| crystal | symmetry | case | theory | remark | result |
|---|---|---|---|---|---|
| Li5Pd | No. 189 | on the lattice of Mg5Pd | hybrid DFT (HSE06) | - | DOS near E_F (about ±0.2 eV) 0.321 states/eV per atom |
| ORbTl | No. 160 | - | DFT (r2SCAN) | - | V/N 24 Å3/atom |
| ordered InSe0.5S0.5 | No. 8 | - | LDA (VWN) | - | theoretical E_g (direct) 1.299 eV |
| chalcopyrite magnesium silicon nitride | - | - | DFT (LDA) | - | V/N 10 Å3/atom |
| Be2Li3NaS3Te | No. 8 | - | DFT-PBEsol | doubtful: the cell and its end members may not have kept one structure | excess enthalpy over a mechanical mixture of Cm NaLi3Be2S4 and Cm NaLi3Be2Te4 18.52 meV per atom |
| dinickel boride (Ni2B) | No. 140 | +2.4% uniaxial strain along [001] | HISS | without LO-TO splitting | highest optical phonon frequency at Γ 458 cm-1 |
| magnesium germanide (Mg2Ge) | No. 189 | - | PET-MAD-S 1.6 (machine-learned potential) | - | V/N 20 Å3/atom |
| K4Na2Li2Te3Se | Fmm2 | - | DFT-PBEsol | - | B_0 20 GPa |